Relaxed structures from a DFT study of Mo on Si's site at the Si core of the basal 30° Shockley partial in SiC (P63mc)

They can include metastable forms and reference structures, such as a clean host or a free molecule. Learned potentials proposed many of the starting structures, and made any amorphous part.

The defect in the dipole's cell (C448MoSi447, charge -2), relaxed in r2SCAN:
896
Lattice="19.1785 -20.1684 -0.681 18.2296 20.1684 0.7312 0 0 12.3107" pbc="T T T"
C 20.706 -0.31 0.019
Si 11.869 0.265 0.05
Si 17.148 0.311 0.037
Si 20.823 -2.196 0.141
C 15.394 -0.329 0.092
C 17.271 -17.955 0.185
Si 20.833 -17.333 0.191
C 20.888 -15.442 0.246
C 20.897 -5.354 0.247
Si 19.108 -4.726 0.234
C 19.051 -2.833 0.164
C 24.412 -2.842 0.201
Si 15.493 -2.218 0.198
C 15.554 -15.431 0.28
Si 19.111 -14.809 0.256
C 19.142 -12.913 0.289
C 24.502 -12.93 0.314
Si 15.584 -12.287 0.324
Si 20.924 -12.29 0.291
C 15.594 -10.4 0.325
C 20.932 -10.4 0.304
Si 17.37 -9.771 0.303
Si 22.714 -9.764 0.326
C 17.363 -7.877 0.287
C 22.705 -7.867 0.321
Si 15.584 -7.259 0.301
Si 20.92 -7.242 0.287
C 15.563 -5.373 0.275
Si 13.783 -4.755 0.314
Si 24.464 -4.712 0.288
C 13.742 -2.861 0.279
Si 10.25 -2.318 0.339
Si 26.2 -2.169 0.251
C 13.808 -12.898 0.364
C 10.258 -10.386 0.429
C 26.288 -10.409 0.386
Si 12.037 -9.774 0.376
C 12.034 -7.889 0.358
Si 10.253 -7.286 0.419
Si 26.284 -7.215 0.397
C 10.249 -5.412 0.423
C 26.277 -5.314 0.369
Si 28.071 -9.771 0.452
C 28.067 -7.864 0.478
Si 8.479 -4.785 0.497
Si 29.89 -4.704 0.549
C 8.486 -2.906 0.536
C 31.673 -5.356 0.595
C 29.937 -2.823 0.608
Si 4.996 -2.222 0.65
Si 8.666 0.247 0.593
C 3.219 -2.844 0.664
Si 31.734 -2.169 0.685
C 5.073 -0.328 0.748
C 31.859 -0.279 0.832
Si 3.323 0.312 0.775
Si 35.415 0.322 0.831
Si 30.047 0.373 0.871
C 3.425 2.202 0.871
Si 7.05 2.786 0.938
C 8.847 2.114 0.99
C 30.23 2.273 1.016
Si 33.732 2.844 0.953
C 7.09 4.683 0.996
Si 5.302 5.337 0.964
Si 7.111 7.859 1.042
Si 28.48 2.937 1.134
Si 10.699 5.295 1.124
Si 32.014 5.374 1.066
C 10.69 7.209 1.125
C 28.502 4.837 1.177
Si 26.722 5.415 1.243
C 26.711 7.302 1.235
Si 12.473 7.852 1.207
Si 28.491 7.902 1.176
C 12.465 9.75 1.217
Si 24.928 10.398 1.229
C 24.928 12.282 1.224
Si 12.471 12.923 1.247
C 24.987 2.249 1.306
C 12.498 4.682 1.261
C 23.178 4.757 1.325
Si 16.079 5.349 1.331
Si 21.407 5.372 1.346
C 16.052 7.246 1.286
C 21.383 7.267 1.312
Si 17.829 7.876 1.306
Si 23.155 7.897 1.287
C 17.818 9.766 1.293
C 23.149 9.78 1.268
Si 14.249 10.39 1.262
Si 19.597 10.399 1.293
C 14.254 12.288 1.281
C 19.603 12.294 1.3
Si 17.826 12.917 1.308
Si 23.158 12.908 1.27
C 17.851 14.806 1.337
C 23.173 14.792 1.301
Si 16.077 15.441 1.335
Si 21.408 15.431 1.336
C 14.34 2.189 1.427
C 19.704 2.217 1.434
Si 12.525 2.785 1.357
Si 17.921 2.836 1.432
Si 23.228 2.861 1.373
C 17.865 4.727 1.362
C 16.13 17.335 1.394
Si 17.917 17.966 1.413
Si 19.81 0.319 1.543
Si 25.092 0.326 1.464
C 18.003 19.86 1.491
C 18.057 -0.321 1.581
C 23.321 -0.295 1.555
Si 14.454 0.298 1.605
C 19.932 -17.959 1.716
Si 18.164 -17.328 1.732
C 16.393 -2.845 1.737
C 21.724 -2.825 1.706
Si 18.153 -2.209 1.692
Si 23.503 -2.178 1.698
C 12.662 -0.351 1.698
C 18.217 -15.438 1.789
Si 16.444 -14.805 1.819
Si 21.791 -14.816 1.795
C 21.819 -12.917 1.828
Si 18.251 -12.289 1.833
C 18.261 -10.4 1.84
Si 20.039 -9.767 1.84
C 14.696 -7.877 1.849
C 20.031 -7.872 1.828
Si 18.25 -7.251 1.819
C 18.226 -5.364 1.785
C 23.576 -5.35 1.831
Si 16.443 -4.737 1.796
Si 21.783 -4.716 1.782
C 27.197 -2.766 1.85
Si 12.829 -2.234 1.81
C 16.473 -12.91 1.853
Si 12.926 -12.273 1.915
Si 23.606 -12.295 1.851
C 12.93 -10.392 1.907
C 23.609 -10.401 1.871
Si 14.703 -9.769 1.867
Si 25.393 -9.763 1.916
C 25.386 -7.857 1.925
Si 12.914 -7.265 1.885
Si 23.596 -7.235 1.868
C 12.894 -5.377 1.87
Si 11.114 -4.758 1.946
Si 27.185 -4.668 1.923
Si 9.365 -9.775 1.976
C 9.362 -7.896 1.963
Si 7.589 -7.277 2.023
Si 28.964 -7.228 2.036
C 7.597 -5.399 2.046
C 11.067 -2.831 1.953
C 28.973 -5.335 2.054
Si 5.838 -4.75 2.105
Si 7.664 -2.26 2.118
Si 29.027 -2.146 2.129
Si 32.576 -4.716 2.154
C 5.875 -2.856 2.163
C 32.629 -2.822 2.218
Si 2.345 -2.208 2.213
C 7.826 -0.368 2.196
Si 27.592 0.539 2.158
Si 34.423 -2.195 2.26
C 2.42 -0.313 2.291
Si 0.664 0.319 2.311
Si 6.024 0.287 2.276
C 29.238 -0.295 2.434
C 34.519 -0.303 2.358
Si 32.745 0.333 2.382
C 6.125 2.174 2.444
Si 4.343 2.819 2.428
C 32.852 2.223 2.491
Si 31.095 2.87 2.548
C 4.395 4.712 2.486
Si 9.781 2.726 2.621
C 9.791 4.644 2.627
C 31.133 4.763 2.616
Si 8.001 5.308 2.56
C 8.008 7.218 2.586
C 27.615 2.351 2.696
Si 29.372 5.422 2.694
C 29.383 7.307 2.71
Si 9.793 7.848 2.654
C 9.787 9.75 2.681
Si 11.57 10.391 2.746
Si 25.86 2.904 2.812
C 25.827 4.79 2.796
Si 13.397 5.328 2.802
Si 24.06 5.393 2.844
C 13.376 7.229 2.762
C 24.044 7.284 2.822
Si 15.155 7.866 2.812
Si 20.495 7.884 2.848
Si 25.821 7.9 2.777
C 15.144 9.758 2.807
C 20.486 9.772 2.831
C 25.815 9.78 2.76
Si 16.925 10.395 2.829
Si 22.263 10.402 2.811
C 11.57 12.294 2.772
C 16.931 12.292 2.842
C 22.267 12.292 2.812
Si 15.15 12.918 2.829
Si 20.495 12.915 2.839
C 11.607 2.135 2.899
C 22.351 2.231 2.937
C 15.191 4.713 2.871
C 20.525 4.738 2.898
Si 18.748 5.36 2.893
C 18.721 7.256 2.852
C 15.176 14.808 2.859
C 20.516 14.802 2.869
Si 18.746 15.437 2.885
C 18.794 17.33 2.941
C 26.054 -0.257 3.02
C 17.036 2.206 2.981
Si 15.241 2.823 2.954
Si 20.58 2.846 2.958
C 15.403 -0.333 3.136
C 20.688 -0.311 3.108
Si 17.151 0.31 3.095
Si 22.441 0.333 3.06
C 19.047 -2.834 3.246
Si 20.815 -2.196 3.221
C 17.273 -17.954 3.262
Si 20.835 -17.333 3.266
C 20.889 -15.442 3.323
Si 19.113 -14.809 3.333
C 15.563 -5.374 3.35
C 20.894 -5.355 3.328
Si 19.106 -4.727 3.314
C 13.742 -2.866 3.336
C 24.44 -2.797 3.273
Si 15.493 -2.222 3.263
Si 26.232 -2.111 3.294
Si 11.792 0.254 3.298
C 15.557 -15.43 3.358
C 13.812 -12.896 3.443
C 19.142 -12.913 3.366
C 24.499 -12.927 3.392
Si 15.586 -12.286 3.4
Si 20.925 -12.29 3.368
C 15.595 -10.399 3.4
C 20.932 -10.4 3.382
Si 17.37 -9.77 3.38
Si 22.713 -9.765 3.405
C 12.033 -7.889 3.435
C 17.363 -7.877 3.363
C 22.704 -7.869 3.402
Si 15.584 -7.259 3.378
Si 20.919 -7.243 3.367
C 26.276 -5.318 3.449
Si 13.784 -4.757 3.387
Si 24.477 -4.692 3.363
C 10.256 -10.384 3.507
C 26.287 -10.409 3.465
Si 12.037 -9.773 3.452
Si 28.07 -9.771 3.53
Si 10.253 -7.287 3.487
Si 26.282 -7.217 3.476
C 10.248 -5.414 3.494
C 28.065 -7.864 3.556
Si 8.476 -4.791 3.586
Si 29.888 -4.696 3.622
C 8.474 -2.917 3.647
Si 10.229 -2.317 3.599
C 31.67 -5.352 3.671
C 3.22 -2.844 3.735
C 29.93 -2.805 3.682
Si 4.998 -2.221 3.719
Si 31.736 -2.181 3.761
C 5.083 -0.327 3.791
Si 3.328 0.312 3.831
Si 8.593 0.262 3.842
C 31.847 -0.29 3.916
Si 35.418 0.323 3.904
C 3.428 2.201 3.946
Si 30.074 0.359 3.968
Si 7.035 2.802 4.023
Si 33.737 2.846 4.028
Si 5.299 5.342 4.042
C 8.812 2.137 4.087
C 30.206 2.248 4.094
C 7.082 4.693 4.075
Si 32.019 5.379 4.142
Si 7.111 7.858 4.12
C 10.217 -0.507 4.162
Si 28.465 2.913 4.207
C 28.488 4.802 4.242
Si 10.7 5.296 4.198
C 10.691 7.209 4.202
C 12.503 4.687 4.332
Si 26.716 5.407 4.314
C 26.712 7.295 4.31
Si 12.473 7.852 4.285
Si 28.49 7.907 4.251
C 12.465 9.75 4.295
C 23.15 9.778 4.344
Si 14.248 10.39 4.34
Si 24.928 10.399 4.305
C 24.929 12.283 4.301
Si 12.47 12.925 4.324
Si 23.159 12.909 4.346
C 24.995 2.259 4.388
Si 12.538 2.795 4.429
Si 23.228 2.861 4.449
C 17.863 4.726 4.44
C 23.182 4.755 4.402
Si 16.078 5.348 4.409
Si 21.409 5.371 4.422
C 16.052 7.245 4.363
C 21.384 7.266 4.389
Si 17.829 7.876 4.384
Si 23.157 7.894 4.362
C 17.818 9.765 4.371
Si 19.597 10.399 4.371
C 14.253 12.29 4.359
C 19.603 12.293 4.378
Si 17.826 12.916 4.385
C 17.852 14.805 4.415
C 23.174 14.793 4.374
Si 16.078 15.441 4.412
Si 21.409 15.432 4.411
Si 25.122 0.362 4.5
C 14.356 2.191 4.498
C 19.7 2.216 4.514
Si 17.917 2.835 4.511
C 16.132 17.334 4.47
Si 17.918 17.966 4.49
C 23.358 -0.288 4.603
Si 19.796 0.32 4.625
C 18.004 19.86 4.569
C 18.036 -0.319 4.664
Si 14.537 0.297 4.667
C 19.936 -17.959 4.793
Si 18.167 -17.329 4.808
C 16.381 -2.841 4.816
C 21.731 -2.82 4.78
Si 18.144 -2.207 4.771
Si 23.508 -2.171 4.77
C 12.847 -0.366 4.754
C 18.219 -15.438 4.866
Si 16.447 -14.803 4.895
Si 21.788 -14.812 4.873
C 16.474 -12.908 4.93
C 21.818 -12.915 4.906
Si 18.252 -12.289 4.911
Si 23.605 -12.295 4.93
C 18.261 -10.4 4.918
C 23.61 -10.401 4.95
Si 14.708 -9.775 4.945
Si 20.039 -9.767 4.918
C 14.706 -7.891 4.926
C 20.029 -7.872 4.907
Si 18.247 -7.251 4.898
Si 23.597 -7.23 4.943
C 12.928 -5.417 4.947
C 18.222 -5.363 4.864
C 23.58 -5.339 4.903
Si 16.438 -4.736 4.875
Si 21.785 -4.714 4.859
C 27.195 -2.738 4.913
Si 12.874 -2.261 4.884
Si 12.926 -12.273 4.989
C 12.929 -10.392 4.984
Si 25.393 -9.762 4.995
C 9.364 -7.887 5.042
C 25.386 -7.856 5.005
Si 12.931 -7.285 4.962
Si 11.154 -4.837 5.02
Si 27.185 -4.657 4.99
C 11.167 -3.007 5.022
Si 9.366 -9.77 5.053
Si 7.588 -7.278 5.102
Si 28.963 -7.225 5.111
C 7.589 -5.404 5.126
C 28.971 -5.327 5.128
Si 5.828 -4.756 5.184
Si 32.578 -4.72 5.23
C 5.843 -2.869 5.242
Si 7.601 -2.251 5.2
Si 29.019 -2.143 5.211
C 32.636 -2.827 5.292
Si 2.353 -2.208 5.29
Si 34.429 -2.198 5.334
C 7.614 -0.358 5.296
C 2.441 -0.313 5.366
C 34.527 -0.304 5.428
Si 0.676 0.318 5.386
Si 5.928 0.303 5.368
Si 32.765 0.333 5.448
C 29.159 -0.259 5.496
C 6.101 2.187 5.524
Si 4.332 2.831 5.508
C 32.85 2.224 5.561
Si 31.093 2.866 5.623
C 4.388 4.719 5.564
Si 8.002 5.309 5.637
Si 9.8 2.739 5.689
C 9.797 4.651 5.704
C 31.131 4.758 5.685
C 8.008 7.218 5.664
Si 9.793 7.847 5.732
C 27.591 2.372 5.773
Si 29.372 5.418 5.756
C 13.374 7.227 5.841
C 29.381 7.301 5.777
C 9.788 9.75 5.759
C 25.816 9.781 5.837
Si 11.569 10.392 5.823
C 11.569 12.297 5.849
C 10.244 -0.515 5.902
Si 25.838 2.922 5.896
C 25.824 4.798 5.878
Si 13.394 5.325 5.883
Si 24.055 5.397 5.924
C 18.722 7.256 5.929
C 24.043 7.286 5.9
Si 15.154 7.865 5.89
Si 20.497 7.883 5.925
Si 25.822 7.901 5.854
C 15.144 9.758 5.885
C 20.486 9.772 5.908
Si 16.925 10.395 5.907
Si 22.264 10.402 5.888
C 16.931 12.291 5.919
C 22.268 12.293 5.889
Si 15.151 12.917 5.906
Si 20.495 12.916 5.916
C 15.178 14.807 5.936
C 20.518 14.803 5.946
C 11.637 2.154 5.959
C 22.357 2.231 6.013
Si 15.236 2.822 6.035
Si 20.582 2.845 6.035
C 15.189 4.712 5.951
C 20.528 4.737 5.974
Si 18.749 5.36 5.97
Si 18.748 15.438 5.962
C 18.799 17.331 6.018
C 25.946 -0.286 6.063
Si 22.462 0.335 6.126
Si 27.59 0.552 6.138
C 17.032 2.207 6.062
C 15.393 -0.329 6.248
C 20.705 -0.31 6.176
Si 11.869 0.265 6.205
Si 17.145 0.311 6.194
C 17.274 -17.954 6.337
Si 20.834 -17.333 6.346
C 19.051 -2.832 6.321
Si 20.821 -2.196 6.298
C 15.557 -15.429 6.433
C 20.888 -15.442 6.402
Si 19.112 -14.809 6.411
C 19.143 -12.912 6.445
Si 20.925 -12.29 6.447
C 17.362 -7.877 6.443
Si 20.919 -7.242 6.444
C 15.562 -5.373 6.431
C 20.896 -5.353 6.405
Si 19.107 -4.726 6.39
Si 24.473 -4.694 6.442
C 13.741 -2.862 6.435
C 24.431 -2.801 6.352
Si 15.492 -2.218 6.353
Si 26.211 -2.134 6.368
C 13.81 -12.897 6.517
C 24.502 -12.93 6.47
Si 15.586 -12.286 6.478
C 15.594 -10.4 6.48
C 20.933 -10.399 6.46
C 26.288 -10.409 6.542
Si 12.037 -9.773 6.531
Si 17.37 -9.77 6.458
Si 22.714 -9.763 6.482
C 12.033 -7.889 6.513
C 22.705 -7.864 6.478
Si 15.583 -7.259 6.456
C 26.279 -5.304 6.523
Si 13.783 -4.755 6.47
Si 10.249 -2.318 6.495
C 10.257 -10.386 6.582
Si 28.07 -9.77 6.607
C 28.065 -7.862 6.632
Si 10.253 -7.285 6.574
Si 26.284 -7.211 6.552
C 10.249 -5.412 6.579
C 31.673 -5.353 6.747
Si 8.479 -4.785 6.652
Si 29.891 -4.698 6.694
C 8.486 -2.906 6.692
C 29.94 -2.804 6.747
Si 8.666 0.247 6.748
C 3.219 -2.844 6.819
Si 4.996 -2.222 6.805
Si 31.752 -2.189 6.834
C 5.073 -0.328 6.903
Si 3.324 0.312 6.93
C 31.887 -0.295 6.972
Si 30.143 0.347 7.036
Si 35.425 0.323 6.977
C 3.426 2.202 7.026
C 8.847 2.114 7.146
Si 7.05 2.786 7.093
Si 33.739 2.848 7.103
Si 5.302 5.337 7.119
C 30.208 2.248 7.166
C 7.09 4.683 7.152
Si 32.019 5.377 7.217
Si 7.112 7.859 7.197
Si 28.481 2.969 7.288
C 28.496 4.832 7.314
Si 10.699 5.296 7.279
C 10.69 7.209 7.281
Si 28.491 7.906 7.326
C 12.497 4.682 7.416
Si 26.714 5.417 7.396
C 16.053 7.246 7.44
C 26.711 7.3 7.388
Si 12.473 7.852 7.363
Si 23.157 7.895 7.442
C 12.465 9.751 7.372
C 17.818 9.766 7.448
C 23.15 9.778 7.422
Si 14.248 10.39 7.417
Si 19.597 10.399 7.448
Si 24.928 10.398 7.384
C 14.253 12.289 7.436
C 24.928 12.282 7.379
Si 12.471 12.924 7.402
Si 23.158 12.908 7.425
C 24.997 2.253 7.471
Si 12.525 2.785 7.513
Si 23.227 2.862 7.532
C 17.865 4.727 7.517
C 23.183 4.755 7.481
Si 16.079 5.349 7.486
Si 21.408 5.371 7.502
C 21.384 7.266 7.467
Si 17.829 7.876 7.461
C 19.603 12.293 7.454
Si 17.827 12.916 7.462
C 17.852 14.805 7.492
C 23.173 14.792 7.456
Si 16.079 15.44 7.489
Si 21.408 15.431 7.491
C 16.134 17.334 7.546
Si 25.082 0.351 7.61
C 14.339 2.19 7.582
C 19.702 2.217 7.588
Si 17.919 2.836 7.587
Si 17.92 17.965 7.566
C 18.008 19.86 7.641
C 18.056 -0.32 7.736
C 23.343 -0.294 7.697
Si 19.809 0.32 7.699
Si 18.152 -2.208 7.848
Si 14.453 0.298 7.761
C 19.932 -17.959 7.87
Si 18.165 -17.329 7.887
C 18.217 -15.438 7.944
C 18.225 -5.363 7.941
Si 21.785 -4.714 7.938
C 16.393 -2.845 7.892
C 21.731 -2.821 7.859
Si 23.509 -2.176 7.86
C 12.662 -0.351 7.853
Si 16.445 -14.805 7.974
Si 21.791 -14.816 7.951
C 16.473 -12.91 8.008
C 21.819 -12.917 7.983
Si 18.251 -12.289 7.989
Si 23.606 -12.295 8.006
C 18.261 -10.4 7.996
C 23.61 -10.4 8.026
Si 14.703 -9.769 8.023
Si 20.039 -9.767 7.995
C 14.695 -7.877 8.004
C 20.03 -7.872 7.984
Si 12.914 -7.265 8.04
Si 18.249 -7.251 7.975
Si 23.598 -7.229 8.022
C 12.894 -5.377 8.025
C 23.581 -5.336 7.983
Si 16.443 -4.737 7.952
C 27.209 -2.725 7.989
Si 12.829 -2.234 7.966
Si 12.927 -12.271 8.066
C 12.93 -10.391 8.061
Si 9.365 -9.775 8.131
Si 25.394 -9.76 8.072
C 9.362 -7.896 8.118
C 25.387 -7.852 8.08
Si 11.114 -4.758 8.101
Si 27.191 -4.652 8.069
C 11.066 -2.831 8.108
Si 7.589 -7.277 8.178
Si 28.964 -7.226 8.188
C 7.597 -5.4 8.201
C 28.974 -5.329 8.202
Si 5.837 -4.75 8.261
Si 32.58 -4.721 8.31
C 5.875 -2.856 8.319
Si 7.664 -2.259 8.273
Si 29.056 -2.161 8.291
C 32.638 -2.828 8.37
Si 2.345 -2.208 8.369
Si 34.432 -2.198 8.412
C 7.826 -0.368 8.351
C 2.42 -0.314 8.446
Si 6.024 0.286 8.432
C 34.54 -0.305 8.502
Si 0.665 0.319 8.466
Si 32.783 0.333 8.529
Si 27.651 0.551 8.505
C 29.295 -0.296 8.573
C 6.125 2.174 8.6
C 32.855 2.225 8.635
Si 4.343 2.819 8.583
C 4.395 4.712 8.642
Si 31.097 2.866 8.708
Si 8.001 5.308 8.715
C 8.008 7.218 8.741
C 27.625 2.373 8.848
Si 9.781 2.726 8.777
C 9.791 4.644 8.782
C 31.133 4.759 8.759
Si 29.377 5.428 8.843
Si 9.793 7.848 8.809
C 9.787 9.751 8.836
C 13.376 7.229 8.917
C 29.382 7.308 8.854
Si 25.822 7.901 8.934
C 25.816 9.78 8.914
Si 11.569 10.392 8.901
C 11.57 12.296 8.926
Si 25.853 2.915 8.986
C 15.191 4.713 9.026
C 25.832 4.795 8.954
Si 13.397 5.328 8.957
Si 18.748 5.361 9.048
Si 24.059 5.395 9.005
C 18.72 7.256 9.007
C 24.045 7.285 8.978
Si 15.155 7.866 8.967
Si 20.495 7.884 9.003
C 15.144 9.758 8.962
C 20.486 9.772 8.985
Si 16.926 10.395 8.985
Si 22.263 10.402 8.965
C 16.932 12.291 8.997
C 22.267 12.292 8.967
Si 15.152 12.916 8.984
Si 20.495 12.915 8.994
C 15.179 14.806 9.013
C 20.516 14.802 9.024
Si 18.746 15.437 9.041
C 11.607 2.135 9.055
C 17.036 2.207 9.136
C 22.35 2.234 9.087
Si 15.241 2.823 9.11
Si 20.578 2.847 9.112
C 20.525 4.738 9.052
C 18.794 17.331 9.097
C 26.07 -0.251 9.155
Si 22.451 0.339 9.219
C 15.403 -0.333 9.292
C 20.696 -0.309 9.254
Si 17.152 0.311 9.25
C 17.273 -17.955 9.416
Si 20.834 -17.334 9.423
C 19.05 -2.832 9.4
C 24.451 -2.787 9.431
Si 15.493 -2.221 9.418
Si 20.82 -2.195 9.379
C 15.555 -15.431 9.511
C 20.888 -15.443 9.479
Si 19.112 -14.81 9.489
C 19.142 -12.913 9.522
C 24.5 -12.926 9.547
Si 20.925 -12.29 9.524
C 20.932 -10.4 9.537
Si 17.37 -9.771 9.535
C 17.363 -7.877 9.519
Si 15.584 -7.259 9.534
Si 20.919 -7.242 9.521
C 15.563 -5.374 9.505
C 20.896 -5.353 9.483
Si 13.784 -4.757 9.542
Si 19.107 -4.726 9.468
Si 24.481 -4.686 9.522
C 13.742 -2.866 9.491
Si 26.244 -2.111 9.467
Si 11.792 0.254 9.454
C 13.809 -12.897 9.594
Si 15.585 -12.287 9.554
C 15.594 -10.4 9.555
C 26.288 -10.408 9.619
Si 12.037 -9.774 9.608
Si 22.713 -9.765 9.558
C 12.034 -7.889 9.59
C 22.704 -7.868 9.553
Si 10.253 -7.287 9.642
Si 26.285 -7.21 9.629
C 10.248 -5.414 9.649
C 26.283 -5.304 9.6
C 10.258 -10.385 9.661
Si 28.071 -9.769 9.685
C 28.067 -7.861 9.71
Si 8.476 -4.791 9.741
C 31.676 -5.359 9.826
Si 29.895 -4.711 9.773
C 8.474 -2.917 9.802
C 29.948 -2.831 9.824
Si 10.229 -2.317 9.755
C 3.219 -2.844 9.891
Si 4.997 -2.222 9.874
Si 31.752 -2.184 9.915
C 5.082 -0.327 9.947
C 31.912 -0.293 10.045
Si 3.327 0.312 9.987
Si 8.593 0.262 9.998
Si 30.159 0.343 10.102
Si 35.42 0.322 10.064
C 3.428 2.201 10.101
C 8.812 2.137 10.242
C 30.217 2.248 10.245
Si 7.035 2.802 10.178
Si 33.738 2.845 10.184
C 7.082 4.693 10.231
Si 5.299 5.342 10.197
C 10.218 -0.507 10.317
Si 32.016 5.378 10.297
Si 7.111 7.859 10.275
Si 28.477 2.95 10.37
C 28.502 4.83 10.386
Si 10.701 5.296 10.353
C 10.691 7.209 10.357
Si 12.474 7.852 10.44
Si 28.491 7.905 10.407
C 12.466 9.75 10.449
C 24.984 2.276 10.536
C 12.503 4.687 10.487
Si 26.718 5.413 10.477
C 16.052 7.245 10.519
C 21.382 7.269 10.544
C 26.712 7.3 10.465
Si 17.829 7.876 10.539
Si 23.156 7.897 10.519
C 17.818 9.766 10.526
C 23.149 9.78 10.499
Si 14.249 10.389 10.495
Si 19.597 10.399 10.526
Si 24.928 10.399 10.461
C 14.255 12.287 10.514
C 19.603 12.293 10.533
C 24.929 12.283 10.456
Si 12.473 12.921 10.48
Si 17.826 12.916 10.541
Si 23.158 12.909 10.501
C 23.173 14.793 10.529
Si 12.539 2.795 10.584
Si 23.225 2.868 10.603
C 17.863 4.726 10.595
C 23.178 4.762 10.558
Si 16.078 5.348 10.564
Si 21.406 5.375 10.578
C 17.852 14.805 10.571
Si 16.077 15.441 10.569
Si 21.408 15.432 10.567
C 16.131 17.335 10.627
Si 17.918 17.965 10.647
Si 25.16 0.378 10.688
C 14.357 2.191 10.654
C 19.701 2.216 10.667
Si 17.918 2.834 10.665
C 18.005 19.86 10.725
C 18.04 -0.319 10.817
C 23.362 -0.275 10.751
Si 14.538 0.297 10.823
Si 19.802 0.319 10.778
C 19.934 -17.96 10.949
C 21.738 -2.816 10.933
Si 18.146 -2.207 10.925
Si 23.524 -2.16 10.938
C 12.847 -0.366 10.91
Si 18.164 -17.33 10.966
C 18.217 -15.439 11.022
Si 21.788 -14.812 11.029
C 18.222 -5.363 11.018
Si 16.438 -4.736 11.03
Si 21.789 -4.711 11.013
C 16.383 -2.841 10.971
Si 12.874 -2.261 11.04
Si 16.443 -14.806 11.053
C 16.472 -12.909 11.086
C 21.818 -12.915 11.061
Si 12.924 -12.274 11.146
Si 18.25 -12.29 11.066
Si 23.605 -12.295 11.085
C 12.93 -10.392 11.139
C 18.26 -10.4 11.073
C 23.61 -10.4 11.104
Si 14.708 -9.776 11.1
Si 20.039 -9.767 11.073
Si 25.394 -9.762 11.149
C 14.706 -7.891 11.082
C 20.03 -7.872 11.061
Si 12.931 -7.285 11.118
Si 18.248 -7.251 11.053
Si 23.597 -7.234 11.094
C 12.928 -5.417 11.102
C 23.58 -5.348 11.052
C 27.207 -2.737 11.08
Si 9.367 -9.771 11.21
C 9.365 -7.888 11.197
C 25.388 -7.855 11.156
Si 11.154 -4.837 11.175
Si 27.191 -4.657 11.152
C 11.167 -3.007 11.178
Si 7.588 -7.279 11.257
Si 28.964 -7.227 11.268
C 7.589 -5.404 11.282
C 28.976 -5.332 11.284
Si 5.828 -4.756 11.339
Si 32.576 -4.719 11.39
C 5.843 -2.869 11.398
Si 7.601 -2.252 11.355
Si 2.351 -2.208 11.447
Si 29.061 -2.17 11.36
C 32.631 -2.825 11.453
Si 34.425 -2.196 11.494
C 7.614 -0.358 11.452
C 2.438 -0.313 11.523
Si 0.672 0.318 11.545
Si 5.928 0.303 11.523
C 29.368 -0.361 11.574
C 34.528 -0.304 11.589
Si 32.762 0.331 11.623
C 6.101 2.187 11.68
C 32.855 2.224 11.715
Si 4.332 2.831 11.663
C 4.388 4.719 11.72
Si 9.8 2.739 11.844
Si 31.098 2.869 11.79
C 31.132 4.763 11.838
Si 8.003 5.309 11.792
C 8.008 7.219 11.819
C 27.602 2.507 11.923
C 9.797 4.651 11.859
Si 29.371 5.418 11.926
C 29.38 7.303 11.935
Si 9.793 7.848 11.887
C 9.788 9.75 11.913
Si 25.841 2.94 12.045
C 25.815 4.82 12.036
Si 13.395 5.325 12.038
C 13.374 7.227 11.996
Si 15.155 7.865 12.046
Si 25.821 7.902 12.012
C 15.144 9.757 12.04
C 25.817 9.782 11.992
Si 11.57 10.391 11.979
Si 22.264 10.403 12.043
C 11.571 12.294 12.004
C 22.268 12.294 12.044
C 10.244 -0.515 12.057
Mo 27.577 0.476 12.062
C 11.638 2.154 12.114
C 15.189 4.712 12.107
C 20.526 4.738 12.129
Si 18.748 5.36 12.126
Si 24.052 5.406 12.082
C 18.721 7.256 12.085
C 24.039 7.293 12.056
Si 20.495 7.885 12.081
C 20.486 9.773 12.064
Si 16.925 10.395 12.062
C 16.931 12.291 12.075
Si 15.151 12.917 12.062
Si 20.495 12.916 12.072
C 15.177 14.807 12.092
C 20.517 14.803 12.102
Si 18.747 15.438 12.119
C 17.034 2.207 12.218
C 22.355 2.234 12.166
Si 15.238 2.822 12.19
Si 20.582 2.846 12.19
C 18.797 17.332 12.175
C 25.789 -0.41 12.26
Si 22.467 0.336 12.284
